Simulation summary

We ran r2SCAN on pyrite-type magnesium fluoride and found that its mass density is 3.479 g/cm3, its average nearest-neighbor distance is 2.009 Å, its a-axis length is 4.918 Å and its shortest Mg–X distance (X any atom) is 2.009 Å. Experiment gives MgF2 (tetragonal, P42/mnm) a density of 3.177 g/cm³ (single crystal, 298 K).